PtIr2V3 (space group P4/mmm) / r2SCAN meta-GGA / mean atomic volume 14 Å³/atom
MoV2Ti2 (space group C2/m) / r2SCAN meta-GGA / resistivity × MFP, worst axis 16.4 ×10⁻¹⁶ Ω m²
IrCa (space group P6_3/mmc) / r2SCAN meta-GGA / electric field gradient (EFG) Vzz at calcium nuclei 2.87 ×10²¹ V/m² / asymmetry parameter η of the Ca EFG tensor 0.00 / magnitude of the Ca quadrupole coupling constant 2.84 MHz / highest ν_NQR(Ca) 0.608 MHz
SnIn2Y5 (space group I4/mcm) / r2SCAN meta-GGA / net μ_spin (SOC) 0.97 μB per formula unit
KLaZrO4 (space group P-421m) / r2SCAN meta-GGA / energy above hull (E_hull) 3 meV atom⁻¹ / E_coh 6.44 eV atom⁻¹ / ρ_calc 4.92 g/cm^3
ThCa6Te8 (space group Fm-3m) / r2SCAN+rVV10 / Th–Te nearest-neighbor distance 3.15 Å / Ca–Te nearest-neighbor distance 3.17 Å
CdBeSe2 (space group Cm) / r2SCAN meta-GGA / energy above hull (E_hull) 55 meV atom⁻¹ / E_coh 3.28 eV atom⁻¹ / ρ_calc 5.20 g/cm^3
Ta4Ir5Zn (space group P4/mmm) / r2SCAN meta-GGA / average Ta Bader charge 1.37 e / average Ir Bader charge -1.20 e / average Zn Bader charge 0.53 e
AgBi3O10P2 (space group P1) / r2SCAN shifted to the HSE06 gap / direct-transition absorption onset at α = 1 × 10⁴ cm⁻¹ 4.02 eV / theoretical optical absorption onset relative to Eg 0.30 eV / direct-transition absorption onset at α = 10 × 10⁴ cm⁻¹ 4.73 eV / α_direct at λ = 589 nm 0.00 per μm / ideal solar conversion efficiency of a 0.5 micron thick PV cell without phonon-assisted absorption 0.0 %
In8AgMg2 (space group P4/mmm) / r2SCAN meta-GGA / average Mg Bader charge 1.43 e / average Ag Bader charge -0.44 e / average In Bader charge -0.30 e
Sn2Y6SbSe3 (space group C2/m) / r2SCAN+rVV10 / average Bader volume of Y 16.7 Å3 / average Bader volume of Sn 40.4 Å3 / average Bader volume of Sb 40.2 Å3 / average Bader volume of Se 33.9 Å3
C12H16BN6NaS3 (space group P-1) / r2SCAN+rVV10 / C44 3.6 GPa / C55 11.0 GPa / C66 8.6 GPa / C14 0.5 GPa / C15 -0.9 GPa / C16 -0.3 GPa
C16H8F6 (space group C2/c) / r2SCAN+rVV10 shifted to the HSE06 gap / n∞ 1.78 / ε_inf 3.17 / optical constant n at 589 nm 1.84 / birefringence in the long-wavelength limit 0.474 / refractive-index anisotropy at 589 nm 0.542 / Abbe number Vd 17
FeK3S3 (space group P2_1/c) / r2SCAN+rVV10 / hole eff. mass (5° from bc-plane normal) 13 m_e / hole eff. mass (b direction) 19 m_e / effective hole mass along a direction tilted 5° from the c axis 47 m_e
Ba2PtCuZn6 (space group R-3m) / r2SCAN meta-GGA / absorption cross section per particle volume (C_abs/V) for a small sphere immersed in water, 400 to 700 nm 24 μm²/μm³ / absorption cross section per particle volume (C_abs/V) for a small sphere immersed in water, 700 to 1350 nm 5.2 μm²/μm³
RaCm2F8 (space group C2/m) / r2SCAN meta-GGA / energy above hull (E_hull) 8 meV atom⁻¹ / E_coh 5.69 eV atom⁻¹ / ρ_calc 8.40 g/cm^3 / total magnetization 0.00 μB per formula unit / E_form (SOC) -4.207 eV atom⁻¹